Calculated properties

compound; symmetry; theory; me* [m_0]
SiCl4; I-43m; rev-vdW-DF2; 0.69